DFT results

We ran DFT (r2SCAN) on Na3CeEr2S6 (C2/m) and found that its net magnetisation (Er-4f moments not included) is 0.00 μB per formula unit.